Calculated properties

When a surface Cu atom (bonded to O; 1.1 Å below the adsorbate-free surface's top heavy atom; one of 2 alike) beside reacted NF3 (split into NO (with O from the slab, with no bond to the surface) and 3 × F (on Cu)) on clean (111) surface of Cu2O (coverage 0.81 per nm²) is calculated with r2SCAN+rVV10 (remark: another termination may be more stable; the surface is metastable, as it has a lower form; includes a rearrangement of the slab; other products may be lower), the Cu-O bond distance is 1.89 angstrom.